{"compound": "monoclinic Al7 B1 N8", "space_group": "Cm, #8", "system": "W at the Al position, ordered alloy, 4-fold N-coordinated 4b site, mean host bond length 1.90 Å, pure-element chemical potentials", "method": "r2SCAN with HSE06 band edges", "remark": "not checked against measurements", "formation energy with Fermi level in mid gap [eV]": 4.65, "most stable charge with Fermi level in mid gap [e]": 2}
{"compound": "Ge4Se3S", "space_group": "P-1", "system": "interstitial Cu, an ordered alloy, with the pure elements as reservoirs", "method": "rev-vdW-DF2 with HSE06 band edges", "remark": "a lower state may be missing; not checked against measurements", "formation energy with Fermi level in mid gap [eV]": 0.78, "most stable charge with Fermi level in mid gap [e]": 1}
{"compound": "beta-Ga2O3", "space_group": "C2/m", "system": "Mg on Ga's site, on the 4i site with 6 O neighbours at a mean 2.00 Å, with the pure elements as reservoirs", "method": "HSE", "remark": "a lower state may be missing; not checked against measurements", "formation energy with Fermi level in mid gap [eV]": -0.42, "most stable charge with Fermi level in mid gap [e]": -1, "formation energy with Fermi level at valence band top (charge +1) [eV]": 0.44, "formation energy with Fermi level at valence band top (charge 0) [eV]": 0.90, "formation energy with Fermi level at valence band top (charge -1) [eV]": 1.69}
{"compound": "zinc-blende ZnTe", "system": "Cr interstitial, μi = μi(pure element) for every species", "method": "rev-vdW-DF2 with HSE06 band edges", "remark": "a lower state may be missing; not checked against measurements", "formation energy with Fermi level in mid gap [eV]": 2.35, "most stable charge with Fermi level in mid gap [e]": 1}
{"compound": "corundum (Al2O3)", "system": "B interstitial, μi = μi(pure element) for every species", "method": "rev-vdW-DF2 with HSE06 band edges", "remark": "a lower state may be missing; an unsure finite-size correction; not checked against measurements", "formation energy with Fermi level in mid gap [eV]": 3.62, "most stable charge with Fermi level in mid gap [e]": 3}
{"compound": "cubic Ca1 F2", "space_group": "Fm-3m, #225", "system": "La at the Ca position, μi = μi(pure element) for every species", "method": "rev-vdW-DF2 with HSE06 band edges", "remark": "not checked against measurements", "formation energy with Fermi level in mid gap [eV]": -1.13, "most stable charge with Fermi level in mid gap [e]": 1}
{"compound": "orthorhombic As1 Ge1 Se1", "space_group": "Pnna, #52", "system": "Si interstitial, μi = μi(pure element) for every species", "method": "rev-vdW-DF2 with HSE06 band edges", "remark": "a lower state may be missing; the guest may have taken a host atom's site; not checked against measurements", "formation energy with Fermi level in mid gap [eV]": 1.76, "most stable charge with Fermi level in mid gap [e]": 0.00}
{"compound": "zinc-blende AlSb", "system": "P interstitial, μi = μi(pure element) for every species", "method": "HSE", "remark": "a lower state may be missing; not checked against measurements", "formation energy with Fermi level in mid gap [eV]": 2.41, "most stable charge with Fermi level in mid gap [e]": -1, "formation energy with Fermi level at valence band top (charge +1) [eV]": 1.93, "formation energy with Fermi level at valence band top (charge -1) [eV]": 3.29}
{"compound": "β-Si3N4", "system": "Bi at the Si position, μi = μi(pure element) for every species", "method": "r2SCAN with HSE06 band edges", "remark": "not converged with the cell's size; not checked against measurements", "formation energy with Fermi level in mid gap [eV]": 7.53, "most stable charge with Fermi level in mid gap [e]": -1}
{"compound": "zinc-blende GaSb", "space_group": "F-43m", "system": "interstitial Ta, with the pure elements as reservoirs", "method": "rev-vdW-DF2 with HSE06 band edges", "remark": "an unsure finite-size correction; a lower state may be missing; not checked against measurements", "formation energy with Fermi level in mid gap [eV]": 3.67, "most stable charge with Fermi level in mid gap [e]": 1}
{"compound": "tetragonal BaTiO3", "space_group": "P4mm, #99", "system": "In at the Ti position, μi = μi(pure element) for every species", "method": "rev-vdW-DF2 with HSE06 band edges", "remark": "the perfect host is probably unstable at 0 K; not checked against measurements", "formation energy with Fermi level in mid gap [eV]": 5.68, "most stable charge with Fermi level in mid gap [e]": -1}
{"compound": "monoclinic ordered Ga0.125Al0.875N", "space_group": "Cm, #8", "system": "Cl at the N position, ordered alloy, Wyckoff position 4b coordinated by 3 Al and 1 Ga atoms at 1.90 Å on average, using elemental reservoirs", "method": "HSE", "remark": "a lower state may be missing; not checked against measurements", "formation energy with Fermi level in mid gap [eV]": 3.35, "most stable charge with Fermi level in mid gap [e]": 2, "formation energy with Fermi level at valence band top (charge +2) [eV]": -1.88, "formation energy with Fermi level at valence band top (charge 0) [eV]": 7.00}
{"compound": "HfO2", "space_group": "Pca21", "system": "interstitial Al, with the pure elements as reservoirs", "method": "HSE", "remark": "a lower state may be missing; not checked against measurements", "formation energy with Fermi level in mid gap [eV]": 0.52, "most stable charge with Fermi level in mid gap [e]": 3, "formation energy with Fermi level at valence band top (charge +3) [eV]": -8.59, "formation energy with Fermi level at valence band top (charge +1) [eV]": 0.57, "formation energy with Fermi level at valence band top (charge -1) [eV]": 10.69}
{"compound": "zinc-blende InP", "space_group": "F-43m", "system": "interstitial Cl, with the pure elements as reservoirs", "method": "HSE", "remark": "a lower state may be missing; not checked against measurements", "formation energy with Fermi level in mid gap [eV]": 1.38, "most stable charge with Fermi level in mid gap [e]": 1, "formation energy with Fermi level at valence band top (charge +1) [eV]": 0.67, "formation energy with Fermi level at valence band top (charge -1) [eV]": 2.79}
{"compound": "zinc-blende AlP", "space_group": "F-43m, #216", "system": "C at the Al position, μi = μi(pure element) for every species", "method": "rev-vdW-DF2 with HSE06 band edges", "remark": "not checked against measurements", "formation energy with Fermi level in mid gap [eV]": 4.53, "most stable charge with Fermi level in mid gap [e]": 1}
{"compound": "quartz-type GeO2", "system": "B at the O position, μi = μi(pure element) for every species", "method": "rev-vdW-DF2 with HSE06 band edges", "remark": "not checked against measurements", "formation energy with Fermi level in mid gap [eV]": 1.92, "most stable charge with Fermi level in mid gap [e]": 1}
{"compound": "alpha-GeTe", "system": "Cl interstitial, μi = μi(pure element) for every species", "method": "r2SCAN+rVV10 with HSE06 band edges", "remark": "a lower state may be missing; the guest may have taken a host atom's site; not checked against measurements", "formation energy with Fermi level in mid gap [eV]": 0.35, "most stable charge with Fermi level in mid gap [e]": -1}
{"compound": "rutile (TiO2)", "system": "Cl at the O position, μi = μi(pure element) for every species", "method": "HSE", "remark": "not checked against measurements", "formation energy with Fermi level in mid gap [eV]": 2.25, "most stable charge with Fermi level in mid gap [e]": 1, "formation energy with Fermi level at valence band top (charge +1) [eV]": 0.55, "formation energy with Fermi level at valence band top (charge 0) [eV]": 3.77}
{"compound": "B-Ta2O5", "system": "Ag at the Ta position, μi = μi(pure element) for every species", "method": "rev-vdW-DF2 with HSE06 band edges", "remark": "not checked against measurements", "formation energy with Fermi level in mid gap [eV]": 11.33, "most stable charge with Fermi level in mid gap [e]": -3}
{"compound": "2H-WSe2", "system": "Ge at the W position, μi = μi(pure element) for every species", "method": "r2SCAN+rVV10 with HSE06 band edges", "remark": "not checked against measurements", "formation energy with Fermi level in mid gap [eV]": 4.16, "most stable charge with Fermi level in mid gap [e]": -1}
{"compound": "2H-MoS2", "space_group": "P63/mmc", "system": "interstitial Cu, with the pure elements as reservoirs", "method": "HSE", "remark": "a lower state may be missing; not checked against measurements", "formation energy with Fermi level in mid gap [eV]": 0.91, "most stable charge with Fermi level in mid gap [e]": 1, "formation energy with Fermi level at valence band top (charge +1) [eV]": 0.19, "formation energy with Fermi level at valence band top (charge 0) [eV]": 1.44}
{"compound": "3C-SiC", "space_group": "F-43m, #216", "system": "Pd at the Si position, μi = μi(pure element) for every species", "method": "r2SCAN with HSE06 band edges", "remark": "not checked against measurements", "formation energy with Fermi level in mid gap [eV]": 5.40, "most stable charge with Fermi level in mid gap [e]": 1}
{"compound": "paratellurite (TeO2)", "system": "Si at the Te position, μi = μi(pure element) for every species", "method": "r2SCAN with HSE06 band edges", "remark": "not checked against measurements", "formation energy with Fermi level in mid gap [eV]": -4.07, "most stable charge with Fermi level in mid gap [e]": 0.00}
{"compound": "monoclinic Bi1 Sb1 Te3", "space_group": "P2/m, #10", "system": "Hf at the Bi position, ordered compound, μi set to the pure elements", "method": "HSE", "remark": "an unsure finite-size correction; a hybrid suits this metal reservoir poorly; not checked against measurements", "formation energy with Fermi level in mid gap [eV]": -1.87, "most stable charge with Fermi level in mid gap [e]": 1, "formation energy with Fermi level at valence band top (charge +1) [eV]": -2.18}